Computed values

Formula & Space group & Case & Functional & Remark & Result \\
\hline
tetragonal Cu2Pd3V & No. 123 & - & HSE06 & doubtful: it includes the strain energy of another functional's geometry & enthalpy of formation -0.2 eV per atom \\
hexagonal H4FeNBr3 & No. 173 & - & HSE06 & - & theoretical occupied-unoccupied gap 2.856 eV; largest local spin magnetic moment μ_spin 3.620 Bohr magnetons \\
tetragonal Au2Ti & No. 139 & - & optB88-vdW & - & electronic DOS in a window of about ±0.4 eV centered on the Fermi energy 0.691 states/eV per atom; spin polarization near EF 28.31 %; largest local spin magnetic moment μ_spin 0.373 Bohr magnetons \\
tetragonal Cu2RuTa & No. 139 & (100)-oriented surface, 7.3 Å slab & N12 & doubtful: it includes the strain energy of another functional's geometry & surface energy per unit area 2.4 J/m² \\
trigonal Cu2YBaGe2 & No. 164 & neutral Cu-on-Ge antisite defect (CuGe), supercell size: 24 atoms & mBEEF & - & electronic DOS in a window of about ±0.4 eV centered on the Fermi energy 0.433 states/eV per atom \\
triclinic Sc5SbTe5 & No. 2 & neutral Te-site vacancy (VTe) (site 3 of 3), supercell size: 33 atoms & MS-B86bl & - & electronic DOS in a window of about ±0.4 eV centered on the Fermi energy 0.472 states/eV per atom \\
hexagonal Al6Cu3Sr2 & No. 189 & (10-10)-oriented surface, 20.1 Å slab & PBEsol & - & surface energy per unit area 0.9 J/m² \\
TaHf5C6 & - & film, in (010) orientation,, ~15 Å slab cut parallel to {110} of the cubic parent structure, with B occupying the outermost C sites & HSE06 & - & theoretical energy gap 0.0 eV \\
Pt3Al & P4/mbm & Ag substituting for Pt (site 2 of 3), 1 in 24 & r2SCAN & - & cell parameter a 5.471 Å; c-axis length 7.912 Å; average distance from the impurity site to the 13 nearest atoms 2.841 Å; atomic volume change ΔΩ/Ω0 0.377 % \\
orthorhombic Ca2RbCl5 & No. 71 & - & r2SCAN & doubtful & direction-averaged hole mass mh (harmonic mean) 2.515 m0 \\
Y3Pt2AgIn3 & P-62m & (10-10) surface, 13.3 Å film & HSE06 & - & theoretical energy gap 0.0 eV \\
hexagonal MoHf2N3 & No. 187 & O-on-N substitution (ON) (site 3 of 3), 1 in every 24 substituted & LDA & - & electronic DOS in a window of about ±0.4 eV centered on the Fermi energy 0.523 states/eV per atom \\
tetragonal Al4CuPd3La2 & No. 115 & Ni-on-Cu substitution (NiCu), 1 in every 4 substituted & MACE-MPA-0 (machine-learned potential) & - & substitution energy -0.3 eV \\
NbMoN & P3m1 & (11-20) surface, 6.2 Å film & r2SCAN & - & vacuum work function 3.6 eV \\
tetragonal Pd2Ti & No. 139 & Cu-on-Ti substitution (CuTi), 1 in every 9 substituted & optB88-vdW & - & electronic DOS in a window of about ±0.4 eV centered on the Fermi energy 0.627 states/eV per atom \\
monoclinic AgRbS3 & No. 15 & (001)-oriented surface, 3.5 Å slab & LDA & doubtful: it includes the strain energy of another functional's geometry & surface energy per unit area 0.3 J/m² \\